Crystal; System; Functional; Remark; Result
neutral Ca atom interacting with a neutral Rb atom in vacuum; interaction energy as a fraction of the bare internuclear repulsion, lowest state identified; scalar-relativistic r²SCAN; not checked against measurements; "screening function at an interatomic distance of 0.25 Å 0.189; screening function at an interatomic distance of 0.3 Å 0.148; screening function at an interatomic distance of 0.35 Å 0.120; screening function at an interatomic distance of 0.4 Å 0.0974; screening function at an interatomic distance of 0.45 Å 0.0774; screening function at an interatomic distance of 0.5 Å 0.0626"
neutral C atom interacting with a neutral I atom in vacuum; interaction energy as a fraction of the bare internuclear repulsion, lowest state identified; scalar-relativistic r²SCAN; "not checked against measurements; the basis may hold a barely bound electron too tightly"; screening function at an interatomic distance of 0.15 Å 0.341
neutral Mn atom interacting with a neutral Os atom in vacuum; interaction energy as a fraction of the bare internuclear repulsion, lowest state identified; scalar-relativistic r²SCAN; "not checked against measurements; lacks spin-orbit coupling, which matters here"; "screening function at an interatomic distance of 1 Å 0.00478; screening function at an interatomic distance of 1.1 Å 0.00307; screening function at an interatomic distance of 1.2 Å 0.00190; screening function at an interatomic distance of 1.3 Å 0.00113; screening function at an interatomic distance of 1.4 Å 0.000633; screening function at an interatomic distance of 1.5 Å 0.000319"
neutral Ca atom interacting with a neutral Hf atom in vacuum; interaction energy as a fraction of the bare internuclear repulsion, lowest state identified; scalar-relativistic r²SCAN; not checked against measurements; "screening function at an interatomic distance of 0.3 Å 0.119; screening function at an interatomic distance of 0.35 Å 0.0927; screening function at an interatomic distance of 0.4 Å 0.0727; screening function at an interatomic distance of 0.45 Å 0.0570; screening function at an interatomic distance of 0.5 Å 0.0452; screening function at an interatomic distance of 0.6 Å 0.0297"
neutral Lu atom interacting with a neutral W atom in vacuum; interaction energy as a fraction of the bare internuclear repulsion, lowest state identified; scalar-relativistic r²SCAN; "not checked against measurements; lacks spin-orbit coupling, which matters here"; "screening function at an interatomic distance of 1.1 Å 0.00223; screening function at an interatomic distance of 1.2 Å 0.00148; screening function at an interatomic distance of 1.3 Å 0.000982; screening function at an interatomic distance of 1.4 Å 0.000639; screening function at an interatomic distance of 1.5 Å 0.000405; screening function at an interatomic distance of 1.6 Å 0.000249"
an isolated pair of neutral Ar and Co atoms; lowest electronic state found, the interaction energy over the bare nuclei's repulsion; scalar-relativistic r²SCAN; not checked against measurements; "screening function at an interatomic distance of 0.5 Å 0.0668; screening function at an interatomic distance of 0.6 Å 0.0448; screening function at an interatomic distance of 0.7 Å 0.0285"
neutral He atom interacting with a second neutral He atom in vacuum; interaction energy as a fraction of the bare internuclear repulsion, lowest state identified; scalar-relativistic r²SCAN; this method missed its lab check on noble gases' repulsion below 80 eV; "screening function at an interatomic distance of 1.2 Å 0.0379; screening function at an interatomic distance of 1.3 Å 0.0274; screening function at an interatomic distance of 1.4 Å 0.0197; screening function at an interatomic distance of 1.5 Å 0.0141; screening function at an interatomic distance of 1.6 Å 0.0100; screening function at an interatomic distance of 1.8 Å 0.00504"
neutral As atom interacting with a neutral Rh atom in vacuum; interaction energy as a fraction of the bare internuclear repulsion, lowest state identified; scalar-relativistic r²SCAN; not checked against measurements; "screening function at an interatomic distance of 1.3 Å 0.00225; screening function at an interatomic distance of 1.4 Å 0.00140; screening function at an interatomic distance of 1.5 Å 0.000805; screening function at an interatomic distance of 1.6 Å 0.000398; screening function at an interatomic distance of 1.8 Å -5.6e-05; screening function at an interatomic distance of 2 Å -0.000226"
neutral Zn atom interacting with a neutral Au atom in vacuum; interaction energy as a fraction of the bare internuclear repulsion, lowest state identified; scalar-relativistic r²SCAN; not checked against measurements; "screening function at an interatomic distance of 0.8 Å 0.0114; screening function at an interatomic distance of 0.9 Å 0.00782; screening function at an interatomic distance of 1 Å 0.00545; screening function at an interatomic distance of 1.1 Å 0.00382; screening function at an interatomic distance of 1.2 Å 0.00264; screening function at an interatomic distance of 1.3 Å 0.00180"
neutral B atom interacting with a neutral Na atom in vacuum; interaction energy as a fraction of the bare internuclear repulsion, lowest state identified; scalar-relativistic r²SCAN; not checked against measurements; "screening function at an interatomic distance of 0.05 Å 0.717; screening function at an interatomic distance of 0.07 Å 0.643; screening function at an interatomic distance of 0.1 Å 0.550; screening function at an interatomic distance of 0.125 Å 0.484; screening function at an interatomic distance of 0.15 Å 0.427; screening function at an interatomic distance of 0.2 Å 0.339"
neutral Cu atom interacting with a neutral Pt atom in vacuum; interaction energy as a fraction of the bare internuclear repulsion, lowest state identified; scalar-relativistic r²SCAN; "not checked against measurements; lacks spin-orbit coupling, which matters here"; "screening function at an interatomic distance of 1 Å 0.00498; screening function at an interatomic distance of 1.1 Å 0.00338; screening function at an interatomic distance of 1.2 Å 0.00227; screening function at an interatomic distance of 1.3 Å 0.00151; screening function at an interatomic distance of 1.4 Å 0.000970; screening function at an interatomic distance of 1.5 Å 0.000591"
neutral Ga atom interacting with a neutral Y atom in vacuum; interaction energy as a fraction of the bare internuclear repulsion, lowest state identified; scalar-relativistic r²SCAN; not checked against measurements; "screening function at an interatomic distance of 1.3 Å 0.00300; screening function at an interatomic distance of 1.4 Å 0.00215; screening function at an interatomic distance of 1.5 Å 0.00153; screening function at an interatomic distance of 1.6 Å 0.00109; screening function at an interatomic distance of 1.8 Å 0.000523; screening function at an interatomic distance of 2 Å 0.000184"
an isolated pair of neutral Ag and W atoms; lowest electronic state found, the interaction energy over the bare nuclei's repulsion; scalar-relativistic r²SCAN; not checked against measurements; "screening function at an interatomic distance of 0.9 Å 0.00733; screening function at an interatomic distance of 1 Å 0.00498"
neutral H atom interacting with a neutral N atom in vacuum; interaction energy as a fraction of the bare internuclear repulsion, lowest state identified; scalar-relativistic r²SCAN; not checked against measurements; "screening function at an interatomic distance of 0.25 Å 0.348; screening function at an interatomic distance of 0.3 Å 0.282; screening function at an interatomic distance of 0.35 Å 0.224; screening function at an interatomic distance of 0.4 Å 0.174; screening function at an interatomic distance of 0.45 Å 0.133; screening function at an interatomic distance of 0.5 Å 0.0975"
neutral N atom interacting with a neutral Se atom in vacuum; interaction energy as a fraction of the bare internuclear repulsion, lowest state identified; scalar-relativistic r²SCAN; not checked against measurements; "screening function at an interatomic distance of 0.9 Å 0.0164; screening function at an interatomic distance of 1 Å 0.0100; screening function at an interatomic distance of 1.1 Å 0.00558; screening function at an interatomic distance of 1.2 Å 0.00255; screening function at an interatomic distance of 1.3 Å 0.000562; screening function at an interatomic distance of 1.4 Å -0.000676"
neutral Al atom interacting with a neutral Tl atom in vacuum; interaction energy as a fraction of the bare internuclear repulsion, lowest state identified; scalar-relativistic r²SCAN; not checked against measurements; "screening function at an interatomic distance of 0.25 Å 0.163; screening function at an interatomic distance of 0.3 Å 0.126; screening function at an interatomic distance of 0.35 Å 0.0988; screening function at an interatomic distance of 0.4 Å 0.0790; screening function at an interatomic distance of 0.45 Å 0.0634; screening function at an interatomic distance of 0.5 Å 0.0512"